First-principles data

transition-state theory on rev-vdW-DF2//r2SCAN+rVV10 (no better than guessing on published processes) run on bare C54-TiSi2(001) versus amorphous SiO2 with 4.1 OH per nm², initial uptake of MoCl5 after the inhibitor pyridine (100 Pa; a layer with a one-molecule gap in each cell wherever it stays), precursor at 10 Pa (remark: this method missed its lab check on sticking probabilities; first steps on ideal surfaces, not a film's selectivity; one patch of a glass that a learned potential made; the slab has a lower form; this approach missed its lab check on selectivity; uptake on SiO2 may be too low; uptake on TiSi2(001) is rough) finished: orders of magnitude in uptake-rate ratio, TiSi2(001) over SiO2, at 250 °C = 2.0, orders of magnitude in uptake-rate ratio, TiSi2(001) over SiO2, at 400 °C = 2.5, orders of magnitude in uptake-rate ratio, TiSi2(001) over SiO2, at 550 °C = 2.8